Computed values

vdW-DF2 run on calcium lanthanum sulfide (CaLa2S4) [I-42d], -1% biaxial strain parallel to (001) finished: theoretical direct gap Eg,dir = 2.092 eV; vs measured: unstrained CaLa2S4 (Th3P4 type, I-43d): band gap 2.7 eV (powder)
AM05 run on HfNb3N4 [R-3m], at 2 GPa finished: theoretical E_gap = 0.0 eV
GGA-PBE run on SrPd2As2 [P4/mmm] finished: ρ_calc = 7.223 g/cm3, mean nearest-neighbor separation = 2.736 angstrom, lattice parameter a = 4.326 angstrom, unit-cell edge length c = 5.532 angstrom, Sr-site bond length averaged over the 16 nearest neighbours = 3.428 angstrom
PET-MAD-S 1.6 (machine-learned potential) run on ordered Ge0.875Si0.125 [P3m1] finished: atomic volume = 23 A^3/atom
MACE-MPA-0 (machine-learned potential) run on aluminum sulfide (Al2S3) [R-3c] finished: atomic volume = 18 A^3/atom
PET-OMat-S (machine-learned potential) run on AgCu2Al [F-43m] finished: B0 = 116 GPa
GGA-PBEsol run on HfTa3O8 [Cmmm] finished: ρ_calc = 11.47 g/cm3, mean nearest-neighbor separation = 2.143 angstrom, lattice parameter a = 7.076 angstrom, b-axis length = 9.896 angstrom, unit-cell edge length c = 3.513 angstrom, Ta-site bond length averaged over the 4 nearest neighbours = 2.144 angstrom
GGA-PBE run on TeMoO6 [I4/m] finished: frequency of the highest optical mode at Γ in the computed cell = 923.0 cm⁻¹